Calculated properties

r²SCAN with HSE06 band edges predicts that the sulfur self-interstitial in olivine-type magnesium thioaluminate has a number of unpaired electrons in the +2 charge state of 0.00, a number of unpaired electrons in the +1 charge state of 1, a number of unpaired electrons in the 0 charge state of 0.00 and a number of unpaired electrons in the -2 charge state of 0.00. r²SCAN with HSE06 band edges predicts that a substitutional fluorine impurity at the oxygen site in Sr6ZrO8 in Fm-3m (Wyckoff position 24e at (0.21, 0, 0)) (remark: further charges may be stable) has a number of unpaired electrons in the +1 charge state of 0.00 and a number of unpaired electrons in the 0 charge state of 1. r²SCAN with HSE06 band edges predicts that B on Se's site in Cs3B6H12Se4Br in P63mc (site 6c at 0.23 0.77 0.6) has a number of unpaired electrons in the +1 charge state of 0.00, a number of unpaired electrons in the 0 charge state of 1 and a number of unpaired electrons in the -1 charge state of 0.00. r²SCAN with HSE06 band edges gives a substitutional chlorine impurity at the oxygen site in alpha-beryllium monoxide a number of unpaired electrons in the +1 charge state of 0.00, a number of unpaired electrons in the 0 charge state of 1 and a number of unpaired electrons in the -1 charge state of 0.00. r²SCAN with HSE06 band edges gives a substitutional aluminum impurity at the titanium site in Ba4TiN4 in P-1 a number of unpaired electrons in the +2 charge state of 1, a number of unpaired electrons in the +1 charge state of 0.00 and a number of unpaired electrons in the -1 charge state of 0.00. r²SCAN+rVV10 with HSE06 band edges gives a substitutional nickel impurity at the germanium site in GeSb4S7 in P21/m (remark: further charges may be stable) a number of unpaired electrons in the 0 charge state of 2, a number of unpaired electrons in the -1 charge state of 1 and a number of unpaired electrons in the -2 charge state of 0.00. r²SCAN with HSE06 band edges predicts that a substitutional antimony impurity at the tungsten site in tungstia (WO3) in Pbcn has a number of unpaired electrons in the +2 charge state of 1, a number of unpaired electrons in the +1 charge state of 0.00 and a number of unpaired electrons in the -1 charge state of 0.00. r²SCAN with HSE06 band edges gives Fe on Mg's site in Mg5Se4S in Immm (site 4i at 0 0 0.2) a number of unpaired electrons in the +1 charge state of 5, a number of unpaired electrons in the 0 charge state of 4 and a number of unpaired electrons in the -1 charge state of 3. r²SCAN+rVV10 with HSE06 band edges gives Ni on Zn's site in ZnTe in F-43m a number of unpaired electrons in the 0 charge state of 2, a number of unpaired electrons in the -1 charge state of 1 and a number of unpaired electrons in the -2 charge state of 0.00. r²SCAN+rVV10 with HSE06 band edges predicts that a substitutional nitrogen impurity at the sulfur site in Ag3TaS4 in P-43m (remark: further charges may be stable) has a number of unpaired electrons in the 0 charge state of 1 and a number of unpaired electrons in the -1 charge state of 0.00. r²SCAN+rVV10 with HSE06 band edges gives a substitutional nitrogen impurity at the selenium site in Rb2Se2 in P-62m (Wyckoff position 2e at (0, 0, 0.3)) a number of unpaired electrons in the +1 charge state of 2 and a number of unpaired electrons in the 0 charge state of 1. r²SCAN with HSE06 band edges predicts that Mg vacancy in MgBeSn2P4 in I-4 (remark: further charges may be stable) has a number of unpaired electrons in the +2 charge state of 0.00, a number of unpaired electrons in the +1 charge state of 1, a number of unpaired electrons in the 0 charge state of 0.00 and a number of unpaired electrons in the -2 charge state of 0.00.